a-InGaZnO4 model prepared by cooling at 3 K/ps, In atom (bonded to 4 O; to 5 O without the defect; 2.21 Å from the defect) at an O vacancy (charge +2; the missing O was bonded to 1 In, 1 Ga and 2 Zn; nearest metals Zn at 2.1 Å, In at 2.2 Å, Zn at 2.3 Å, Ga at 2.6 Å and Ga at 3.6 Å) by LAK on r2SCAN geometries (remark: such values missed their lab check, which had only other elements; a learned potential made the glass; includes a lasting rearrangement of the glass; the sign means little, as η is near 1) -> C_Q (e²qQ/h) of ¹¹⁵In 198 MHz
initially bare monoclinic HfO2(-111), after replacing 0.8 O per nm² by 2 Cl each, reaction O(surface) + 2 HCl(g) → 2 Cl(surface) + H2O(g), 1.31 nm² cell by HSE06//r2SCAN+rVV10 (remark: not checked against measurements) -> mean reaction energy between zero coverage and this coverage -2.03 eV
B–N bond scission of BN* to B* + N* over Ir(211) by r2SCAN+rVV10//rev-vdW-DF2 (remark: the same calculation in rev-vdW-DF2 missed its lab check; the barrier may be too low, as DFT didn't follow the whole path) -> energy barrier for the surface reaction from the adsorbed initial state 1.29 eV
methylated amorphous SiO2 (a model of SiOCH), with 2.8 Si-CH3 and 1.4 OH per nm², reaction Ru(tmm)(CO)3 → Ru(tmm)(CO)2* + CO (Ru(tmm)(CO)3 = tricarbonyl(trimethylenemethane)ruthenium) at a full inhibitor layer of butyltrihydroxysilane (bound by Si(nBu)(OH)3 → SiC4H11O3* + H*; 2.8 per nm²), less one molecule per cell,, 1.45 nm² cell by rev-vdW-DF2//r2SCAN+rVV10 (remark: not checked against measurements; from a constrained structure, not a true saddle; one patch of a glass that a learned potential made; the slab may have a lower form) -> transition-state energy relative to the separated reactants 1.44 eV, E_a from the adsorbed state 2.11 eV, ΔE_TS = E_TS(with inhibitor) − E_TS(without inhibitor), best site on each surface 0.23 eV
clean Pt(111), C atom (in C10H9Ru; bonded to 2 C and Ru, and to Pt of the surface) of the adsorbed product of the step RuCp2 → C10H9Ru* + H* (RuCp2 dissociates at a C-H bond of a ring), at a coverage of 0.94/nm² by r2SCAN on r2SCAN+rVV10 geometries (remark: the program warned about the relaxation's electronic state; the product may have lower forms) -> ground-state Bader charge of C -0.09 e, C Bader charge (core-hole state, incl. hole charge) -1.01 e, number of electrons gained by the adsorbate on core-hole formation from Bader analysis, which overestimates the charge transfer 0.97
Mn at the Σ3 (111)[1-10] symmetric tilt grain boundary in bcc Mo, substituting for Mo, 2.91 solute atoms per nm² by DFT (PBEsol) (remark: the functionals differ on the solute's moment) -> local magnetic moment on the Mn solute 0.00 μB
Ru(0001) with one hcp-bound O atom per four top-layer Ru atoms (2×2 periodicity), S atom (bonded to H and C, and to Ru of the surface; donating an H bond to O) of intact adsorbed BuSH, at a coverage of 0.99/nm² by r2SCAN+rVV10 -> bonded S–H distance 1.35 Å, bonded S–C distance 1.84 Å, bond length between adsorbate S and surface Ru 2.40 Å, r(H···O) as hydrogen-bond donor 2.26 Å, height above the topmost non-hydrogen atom of the adsorbate-free surface 1.2 Å
HCl-modified Si(100) (0.8 HCl nm⁻² added to the bare p(2×2) buckled-dimer surface), recoil ejection of SiCl from the surface, 1.18 nm² cell, 0 K, initial velocity along the outward normal given to the whole SiCl unit, which is anchored by 3 Si-Si bonds and whose Si sits 1.94 Å below the top atom by PBEsol on r2SCAN geometries (remark: the same calculation in r2SCAN missed its lab check on differences between elements' cohesive energies) -> energy required to fully detach neutral SiCl without re-optimisation of either fragment 6.30 eV
a-Al2O3 with a surface OH coverage of 7.2 per nm², reaction O-H* + SiH4 → O-SiH3* + H2, lateral cell area 1.11 nm², under 10 Pa of gas by transition-state theory on optB88-vdW//r2SCAN+rVV10 (remark: r2SCAN+rVV10 missed its lab check on sticking probabilities; a higher saddle may lie on the way; an unconfirmed saddle; an upper limit; from a constrained structure, not a true saddle; one patch of a glass that a learned potential made; other bonds change too; the slab has a lower form) -> decadic logarithm of the reverse reaction rate constant, k in s⁻¹, at 250 °C 0.4, log10 γ (γ = reaction probability per collision) at 250 °C -6.4
I-covered Cu(100) at a coverage of 11.8 I atoms/nm², starting from the clean surface, reaction HI(g) → I(surface) + 1/2 H2(g), A = 1.01 nm² per surface cell by r2SCAN+rVV10 (remark: this method missed its lab check; a rebuilt layer, which a real surface needn't reach) -> mean reaction energy between zero coverage and this coverage -1.22 eV
substitutional vanadium at the Hf site in free-standing monolayer 1T-HfSe2 by HSE06 hybrid DFT (remark: a shallow level, mostly set by the cell's size; depends on the cell's size; such values missed their lab check) -> (0/-1) charge transition level above the VBM 0.21 eV, (0/-1) charge transition level below the CBM 1.15 eV, Fermi-level position of the 0/-1 charge-state transition, with the vacuum level as zero -5.93 eV